Calculated properties

compound; system; theory; remark; principal ²⁹Si hyperfine value (smallest in size) [MHz]; principal ²⁹Si hyperfine value (middle in size) [MHz]; principal ²⁹Si hyperfine value (largest in size) [MHz]
elemental silicon-I; Si-B pair (Si_i–B_Si), charge 0, spin 1/2, about Cs symmetry, nucleus: Si with 4 Si at 2.32 to 2.38 Å, 4.58 Å from the atom with the most spin; HSE06; "this charge is never the stable one; rough, as it's sensitive to the k-mesh; the isotropic part lacks core polarization"; -0.17; -1.15; -9.23